Computed values

r²SCAN with HSE06 band edges predicts that interstitial H in BaTi2O5 in Pnma has an emission FWHM at 300 K for hole capture in charge state 0 of 0.63 eV.

HSE06 predicts that substitutional Mo on the vanadium site (Mo_V) in alpha-vanadia in Pmmn (remark: further charges may be stable) has an emission FWHM at 300 K for hole capture in charge state 0 of 0.66 eV.